Computed values

Hg2SbBr in Pmma was studied in r2SCAN+rVV10, where its average Hg Bader charge equals 0.15 e, its average Sb Bader charge equals 0.26 e and its average Br Bader charge equals -0.55 e. Within r²SCAN, PtAg3Au4 in I4/mmm is found to have an average Pt Bader charge of -0.21 e, an average Ag Bader charge of 0.26 e and an average Au Bader charge of -0.14 e. Within r2SCAN+rVV10, LiSrPaSe4 in Imma is found to have an average Li Bader charge of 0.90 e, an average Sr Bader charge of 1.52 e, an average Pa Bader charge of 2.17 e and an average Se Bader charge of -1.15 e. Within r²SCAN, Mg2VPt9 in P4/mmm is found to have an average Mg Bader charge of 1.66 e, an average V Bader charge of 1.45 e and an average Pt Bader charge of -0.53 e.